Q: What does DFT-LDA give for aluminum–scandium co-doped tetragonal HfO2 (P42/nmc), on 3.12% and 3.12% of cation sites respectively, with 1.56% of O sites vacant as compensation (σ = 0, single SQS configuration, Hf30AlScO63) (remark: not checked against measurements; the tetragonal cell is distorted, and is tetragonal only on average)?
A: The smallest pseudocubic lattice constant is 5.010 Å, the b_pc (a_pc ≤ b_pc ≤ c_pc) is 5.026 Å and the longest pseudocubic lattice parameter is 5.101 Å.

Q: What does DFT-LDA give for Sc-doped antipolar orthorhombic Pbca ZrO2 with 6.25% Sc on the cation sites and 1.56% charge-compensating O vacancies on the O sites (in-plane lattice fixed to the polar phase's (001) plane at 0% biaxial strain, most stable orientation of this phase, one Zr30Sc2O63 special quasirandom structure) (remark: not checked against measurements)?
A: The smallest pseudocubic lattice constant is 4.996 Å, the b_pc (a_pc ≤ b_pc ≤ c_pc) is 5.015 Å and the longest pseudocubic lattice parameter is 5.201 Å.

Q: What does DFT-LDA give for antipolar Pbca ZrO2 co-doped with 12.5% La on the cation sublattice and 6.25% F on the anion sublattice (σ = 0, single SQS configuration, Zr28La4O60F4) (remark: not checked against measurements)?
A: The smallest pseudocubic lattice constant is 5.082 Å, the b_pc (a_pc ≤ b_pc ≤ c_pc) is 5.132 Å and the longest pseudocubic lattice parameter is 5.263 Å.

Task: estimate the HSE06 hybrid DFT result for monoclinic (P21/c) ZrO2 with Gd on 6.25% of the cation sites, Ga on 6.25% of the cation sites and compensating vacancies on 3.12% of the O sites (stress-free, one quasi-random Zr28Gd2Ga2O62 cell) (remark: not checked against measurements).
Answer: smallest pseudocubic lattice constant 5.164 Å, b_pc (a_pc ≤ b_pc ≤ c_pc) 5.193 Å and longest pseudocubic lattice parameter 5.332 Å